First-principles data

When Si_Al in tetragonal AgZn2AlTe4 [I-42m] (defect formation energy minimized over growth conditions) is calculated with r²SCAN+rVV10 with HSE06 band edges (remark: further charges may be stable), the formation energy with Fermi level at valence band top (charge +1) is -0.28 eV, the formation energy with Fermi level at valence band top (charge 0) is 1.25 eV, the formation energy with Fermi level at valence band top (charge -1) is 2.75 eV, the formation energy with Fermi level at valence band top (charge -2) is 5.30 eV and the formation energy with Fermi level at valence band top (charge -3) is 7.86 eV.